A neutral Ru antisite on the Al site (site 1 of 2) in TiRu<sub>5</sub>Al<sub>4</sub> (P4/mmm) (40-atom cell) was studied in r2SCAN, where its DOS near E<sub>F</sub> (about ±0.4 eV) equals 0.632 states/eV per atom.
Within PET-OMAD-S (machine-learned potential), a Mg dopant on a Zn site in Rh<sub>2</sub>Zn (I4/mmm) (1 in 9) is found to have a substitution energy E<sub>sub</sub> of -0.05 eV.
Sb substituting for As in Nb3AsSe3 (P63/m) (1 in 4) was studied in r2SCAN, where its substitution energy E<sub>sub</sub> equals 1.46 eV.
Within HSE06, a (010) slab of In<sub>3</sub>GaNAs<sub>3</sub> (Cm) (6.0 Å film) (remark: doubtful: it includes the strain energy of another functional's geometry) is found to have an E<sub>surf</sub> of 0.52 J/m^2.
Within PET-MAD-S 1.6 (machine-learned potential), a neutral Rh monovacancy in Mg<sub>2</sub>TiRh<sub>4</sub>In (P4/mmm) (32-atom cell, from the pure elements) is found to have a formation energy E<sub>f</sub> of 1.79 eV.
Within optB88-vdW, La3IrAu (Cmcm) is found to have a DOS near E<sub>F</sub> (about ±0.4 eV) of 0.973 states/eV per atom.
W<sub>5</sub>Ir<sub>4</sub>Ni (P4/mmm) was studied in SevenNet-l3i5 (machine-learned potential), where its volume per atom equals 14.8 Å3/atom.
Y<sub>2</sub>PdCuAl<sub>4</sub> (Amm2) was studied in PBEsol, where its bulk modulus B<sub>0</sub> equals 98 GPa.
Within PBEsol, a (100) slab of Ba<sub>2</sub>In (Pnma) (7.8 Å film) is found to have a DOS near E<sub>F</sub> (about ±0.2 eV) of 1.166 states/eV per atom.
The (110) surface of Ta2SnO6 (C2/m) (7.1 Å film) was studied in PBEsol, where its electron affinity χ equals 3.05 eV.
Within HSE06, Cu<sub>2</sub>O (Cmcm) is found to have a calculated min. direct gap of 2.505 eV. In the lab, Cu2O (cuprite, Pn-3m) shows a band gap of 2.17 eV.
Within r2SCAN, a Cu dopant on a Zn site (6-fold site) in ordered inverse spinel Zn<sub>2</sub>TiO<sub>4</sub> (1 in 8) is found to have a net spin magnetisation per cell of 1 μ_B and a largest on-site spin moment of 0.675 μ_B.
Within PBEsol, a S dopant on an O site (site 1 of 3) in Sr<sub>4</sub>Fe<sub>4</sub>O<sub>11</sub> (Cmmm) (1 in 22) (remark: not the ground state) is found to have a DOS near E<sub>F</sub> (about ±0.4 eV) of 0.354 states/eV per atom, a near-E<sub>F</sub> spin polarization of -43.15 %, a net spin magnetisation per cell of 27.93 μ_B and a largest on-site spin moment of 3.118 μ_B.
A Mn dopant on a Co site in K<sub>2</sub>AuCoO<sub>4</sub> (Pm) (1 in 4) was studied in r²SCANh, where its calculated largest gap near E<sub>F</sub> equals 3.018 eV, its calculated gap between the highest occupied and lowest unoccupied levels equals 3.018 eV, its net spin magnetisation per cell equals 10 μ_B and its largest on-site spin moment equals 3.352 μ_B.
Cu2HgSnSe3S (Cm) was studied in LAK (remark: doubtful: it includes the strain energy of another functional's geometry), where its energy of mixing ΔE<sub>mix</sub> (reference states: Cu<sub>2</sub>HgSnSe<sub>4</sub> and Cu<sub>2</sub>HgSnS<sub>4</sub>, both in space group I-42m) equals 2.625 meV atom⁻¹.
Within r²SCAN+rVV10, a neutral Co vacancy in MgVRuCo (F-43m) (32-atom cell) (remark: doubtful: the average over energy may be far from the value at the Fermi level itself, and can even change the other way) is found to have a DOS near E<sub>F</sub> (about ±0.4 eV) of 0.438 states/eV per atom.
Within HSE06, a neutral O monovacancy (4-fold site) in Ba<sub>2</sub>LaZrO<sub>6</sub> (C2/m) (30-atom cell) is found to have a DOS near E<sub>F</sub> (about ±0.4 eV) of 0.694 states/eV per atom.
Hf<sub>5</sub>ZrO<sub>6</sub> (P-6) was studied in optB86b-vdW, where its DOS near E<sub>F</sub> (about ±0.4 eV) equals 0.059 states/eV per atom.
Within MACE-MPA-0 (machine-learned potential), Pd<sub>9</sub>Te<sub>16</sub>N<sub>2</sub> (C2/m) (close pair) is found to have an energy change ΔE on forming the pair from isolated defects of -0.445 eV.
A (100) slab of Ca<sub>2</sub>ZnO<sub>3</sub> (Immm) (9.7 Å film) was studied in PBEsol, where its electron affinity χ equals 2.33 eV.
Ir2CuZn5 (I4/mmm) was studied in WC (remark: doubtful), where its DOS near E<sub>F</sub> (about ±0.4 eV) equals 0.349 states/eV per atom.
Ta substituting for Y (12-fold site) in Y4RuIr (C2/c) (1 in 16) was studied in optB88-vdW, where its DOS near E<sub>F</sub> (about ±0.4 eV) equals 0.853 states/eV per atom.
A (100) slab of Ta<sub>4</sub>In (C2/m) (6.8 Å film) was studied in r²SCAN+SOC (remark: doubtful: the cells may differ in a second way, such as a distortion that only some of them made, so their differences needn't come from the stated change), where its WF equals 3.78 eV.
Within PBEsol, a (0001) slab of Mg<sub>2</sub>PtSn (P6<sub>3</sub>/mmc) (12.6 Å film) (remark: doubtful) is found to have a DOS near E<sub>F</sub> (about ±0.2 eV) of 0.298 states/eV per atom.
A neutral In monovacancy (site 5 of 5) in In<sub>5</sub>GaP<sub>4</sub>Sb<sub>2</sub> (P3m1) (36-atom cell) was studied in PBEsol (remark: doubtful: the moment doesn't fit the electron count, so bands are partly filled on this k-mesh), where its net spin magnetisation per cell equals 0.555 μ_B and its largest on-site spin moment equals 0.139 μ_B.
Within PBEsol, a Pb dopant on a Mg site in Mg<sub>2</sub>Sc<sub>3</sub>Cu (P4/mmm) (1 in 8) (remark: doubtful) is found to have a substitution energy E<sub>sub</sub> of -1.23 eV.
Within MS-B86bl, a thin film exposing the (0001) face of Ta<sub>2</sub>Nb<sub>5</sub> (about 13 Å thick ({111} on the underlying cubic axes)) is found to have a DOS near E<sub>F</sub> (about ±0.2 eV) of 1.200 states/eV per atom.
A Ti dopant on a Fe site in Cs<sub>4</sub>KLiFe<sub>2</sub>F<sub>12</sub> (R-3m) (1 in 4) was studied in r2SCAN (remark: doubtful: the moment doesn't fit the electron count, so bands are partly filled on this k-mesh), where its net spin magnetisation per cell equals 14.96 μ_B and its largest on-site spin moment equals 4.115 μ_B.
Within HSE06, a neutral O interstitial in FrHO (Cmc21) (36-atom cell) (remark: doubtful) is found to have a calculated largest gap near E<sub>F</sub> of 2.252 eV.
Ga substituting for Hg in MgHg2S3 (Imm2) (1 in 10) was studied in LDA, where its calculated largest gap near E<sub>F</sub> equals 0.747 eV and its calculated gap between the highest occupied and lowest unoccupied levels equals 0.000 eV.
A (010) slab of wolframite-type GaTaO<sub>4</sub> (16.7 Å film) was studied in SevenNet-0+D3(BJ) (machine-learned potential), where its E<sub>surf</sub> equals 1.53 J/m^2.
CaCu<sub>4</sub>Zn<sub>2</sub> (I4/mmm) was studied in PET-OMat-S (machine-learned potential), where its volume per atom equals 15.0 Å3/atom.